{"compound": "triclinic MgMnO₈W₂", "space_group": "P1̄, No. 2", "system": "SL with (m, n) = (2, 2)", "method": "PET-OMat-S (machine-learned potential)", "remark": "not the ground state", "bulk modulus B0 [GPa]": 129}
{"compound": "HfZrZnN", "space_group": "C2/m", "system": "2 + 2 superlattice", "method": "DFT-r2SCAN", "V/N [Å^3/atom]": 15.3}
{"compound": "tetragonal Ag₂AsBaSb", "space_group": "I4mm, No. 107", "system": "SL with (m, n) = (1, 1)", "method": "DFT-r2SCAN", "mean density of states in a window of roughly ±0.4 eV centred on EF [states/eV per atom]": 0.342}
{"compound": "orthorhombic CCdZr₂", "space_group": "Cmcm, No. 63", "method": "SOGGA", "remark": "doubtful: it includes the strain energy of another functional's geometry", "enthalpy of formation [eV atom⁻¹]": -0.64}
{"compound": "hexagonal GeSiY", "space_group": "P6/mmm, No. 191", "system": "SL with (m, n) = (2, 2)", "method": "DFT-HSE06", "V/N [Å^3/atom]": 20.4}
{"compound": "tetragonal PtV", "space_group": "P4/mmm, No. 123", "method": "LAK", "enthalpy of formation [eV atom⁻¹]": -0.62}
{"compound": "orthorhombic Ca₄CdPt₄Zn", "space_group": "Pmmm, No. 47", "system": "SL with (m, n) = (1, 1)", "method": "DFT-r2SCAN", "enthalpy of formation [eV atom⁻¹]": -0.91}
{"compound": "orthorhombic CoMnSi", "space_group": "Pnma, No. 62", "method": "rVV10", "remark": "doubtful: it includes the strain energy of another functional's geometry", "enthalpy of formation [eV atom⁻¹]": -0.35}
{"compound": "orthorhombic Cu₂MoNi₃Pd₂", "space_group": "Pmm2, No. 25", "system": "SL with (m, n) = (1, 1)", "method": "PET-OMat-S (machine-learned potential)", "Debye temperature from elastic constants [K]": 336.0}
{"compound": "hcp In", "method": "DFT-PBEsol", "mean density of states in a window of roughly ±0.4 eV centred on EF [states/eV per atom]": 0.468}
{"compound": "KErO2", "space_group": "R-3m", "method": "DFT (LDA)", "total magnetic moment per atom [μ_B/atom]": 0.75}
{"compound": "NaLiLaBiSe4", "space_group": "Pm", "system": "2 + 2 superlattice", "method": "DFT-HSE06", "enthalpy of formation [eV atom⁻¹]": -1.36}
{"compound": "monoclinic AgCaCuSb₂Sr₃", "space_group": "Pm, No. 6", "system": "SL with (m, n) = (2, 2)", "method": "DFT-HSE06", "calculated band gap [eV]": 0.30}
{"compound": "NpAlGa", "space_group": "P6/mmm", "system": "2 + 2 superlattice", "method": "PBEsol+SOC", "mean density of states in a window of roughly ±0.4 eV centred on EF [states/eV per atom]": 1.379, "largest single-site spin moment (m_max) [μB]": 3.196, "largest single-atom μ_orb (magnitude) [μB]": 2.488}
{"compound": "Sc4CuAuZnAl", "space_group": "R3m", "system": "1 + 1 superlattice", "method": "DFT-r2SCAN", "crystallographic density Dx [g/cm^3]": 5.935, "average nearest-neighbour interatomic distance [angstrom]": 2.823, "lattice constant a [angstrom]": 4.722, "unit cell dimension c [angstrom]": 23.15, "Cu–neighbour distance averaged over the 14 closest atoms [angstrom]": 3.066, "Au–neighbour distance averaged over the 14 closest atoms [angstrom]": 3.107}
{"compound": "tetragonal SiTaTi", "space_group": "P4/nbm, No. 125", "system": "SL with (m, n) = (2, 2)", "method": "DFT-PBEsol", "mean density of states in a window of roughly ±0.4 eV centred on EF [states/eV per atom]": 0.588}